Simulation summary

Calculations on Cd on Sn's site in rutile SnO2 in P42/mnm (charge 0, spin 1, about D2h symmetry) with HSE yield a sum of Cd atomic spin populations of 0.24 electrons, a sum of O atomic spin populations of 1.80 electrons and a sum of Sn atomic spin populations of -0.03 electrons.